Computed values

## adsorbate-free Co(0001), surface Co atom (bonded to 9 Co, and to O of the adsorbate; 0.1 Å above the adsorbate-free surface's top heavy atom) beside the adsorbed product of the step OMe* → H2C=O* + H* (earlier: OMe is adsorbed alone), coverage 1.19 per nm²
RPBE ΔSCF on r2SCAN+rVV10 geometries results
remark: the product may have lower forms; about the mean of a spin-split line
core-level Co 2p3/2 binding-energy shift (relative to the substrate's own line): -0.11 eV